DFT results

Formula & Symmetry & Theory & Lattice parameter a [Å] & c-axis lattice parameter [Å] & Calculated density [g cm⁻³] & Mean nearest-neighbour distance [Å] & Closest atom–atom distance [Å] \\
\hline
ordered TiSi$_{0.5}$Ge$_{0.5}$ & P$\bar{6}$m2 & PBEsol & 3.476 & 6.464 & 4.823 & 2.566 & 2.555 \\